Simulation summary

We ran HSE06 on Be3MgSeTe3 in R3m (-1.6% uniaxial strain along [0001]) (remark: without LO-TO splitting) and found that its highest optical phonon frequency at Γ is 554 1/cm.
When Ba$_2$LaO$_6$Ta in No. 148 (biaxial ε$_∥$ = -3%, (0001) plane) is calculated with r2SCAN+D3(BJ)-ATM (remark: without LO-TO splitting), the highest optical phonon frequency at Γ is 822 1/cm.
We ran r2SCAN+rVV10 on SnBr$_2$ (tin dibromide) in No. 12 (under 8 GPa pressure) (remark: without LO-TO splitting) and found that its highest optical phonon frequency at Γ is 186 1/cm.
We ran PET-OMAD-S (machine-learned potential) on NO$_3$Y$_3$ in No. 166 (remark: without LO-TO splitting) and found that its highest optical phonon frequency at Γ is 653 1/cm.
We ran PET-MAD-S 1.6 (machine-learned potential) on Zn4SeSPo2 in I-4 (+2% uniaxial strain along [110]) (remark: without LO-TO splitting) and found that its highest optical phonon frequency at Γ is 268 1/cm.
When Ba$_2$F$_2$OSe$_2$V$_2$ in No. 139 is calculated with MACE-MPA-0 (machine-learned potential) (remark: not the ground state; without LO-TO splitting), the highest optical phonon frequency at Γ is 370 1/cm.
We ran rVV10 on MoWSe2Te2 in P3m1 (remark: without LO-TO splitting) and found that its highest optical phonon frequency at Γ is 301 1/cm.
When Ge$_3$Si$_5$ in No. 1 is calculated with PBEsol (remark: without LO-TO splitting), the highest optical phonon frequency at Γ is 432 1/cm.